PBE0@PBE predicts that BaHgO$_2$ (R-3m) (-0.5% biaxial strain in the (0001) plane) has a calculated smallest direct gap of 4.925 eV.

PBE0@PBE predicts that BaFCl (P4/nmm) (on the lattice of SrFCl) has a calculated smallest direct gap of 7.146 eV.

PBEsol gives CdSnSe$_2$ (P-4m2) a calculated smallest direct gap of 0.592 eV.

PBE gives chalcopyrite ZnSiAs2 (I-42d) a calculated smallest direct gap of 0.875 eV. Measurements on it find a smallest direct gap of 2.12 eV (300 K, reflectance spectra).

GW (G0W0 from PBE) gives zinc-blende BeS (F-43m) (-3% uniaxial strain along [111]) a calculated smallest direct gap of 6.963 eV.

HSE06@PBE gives MgHgSe2 (P-4m2) (on the lattice of MgCdSe2) a calculated smallest direct gap of 1.507 eV.

GW (G0W0 from PBE) gives NbFeSb (F-43m) (at 3 GPa) a calculated smallest direct gap of 0.905 eV.

PBE+D3 gives GaAs (at 1.5 GPa) a calculated smallest direct gap of 0.493 eV. In experiments on GaAs (sphalerite, F-43m) at ambient pressure, the band gap is 1.43 eV (at Γ).